Simulation summary

In$_2$AgAu$_3$Sn$_3$ (space group P3m1, #156) by LDA (remark: doubtful: it includes the strain energy of another functional's geometry) → formation energy -0.18 eV per atom
Ga2Al2N3P (space group R3m) by PET-MAD-S 1.6 (machine-learned potential) → formation energy -0.84 eV per atom
CaK$_2$Se$_2$ (space group P$\bar{3}$m1, #164) by vdW-DF3-opt1 (remark: doubtful: it includes the strain energy of another functional's geometry) → formation energy -1.40 eV per atom
C$_4$H$_6$ (space group C2/m, #12) by rVV10 → formation energy -0.02 eV per atom
AuCo$_4$NiSn$_2$ (space group Amm2, #38) by SevenNet-0 (machine-learned potential) → formation energy 0.08 eV per atom
Ba$_2$UCuS$_6$ (space group Fm$\bar{3}$m, #225) by GGA-PBEsol → formation energy -1.38 eV per atom
ZrCuAl (space group Imma, #74) by PET-MAD-S 1.6 (machine-learned potential) → formation energy -0.45 eV per atom
In$_6$AlAs$_2$Bi$_5$ (space group Cm, #8) by r²SCAN → formation energy -0.15 eV per atom
TiCrIr6 (space group P-6m2, no. 187) by GGA-PBEsol → formation energy -0.47 eV per atom
Sr$_3$C (space group Cmme, #67) by rev-vdW-DF2 → formation energy 0.51 eV per atom
V$_3$NiN (space group Pm$\bar{3}$m, #221) by HSE (remark: doubtful: a missing or small moment may come from starting with too little spin, or none) → formation energy -0.56 eV per atom
AlBNP (space group C2/m, #12) by RPA@r2SCAN → formation energy -0.71 eV per atom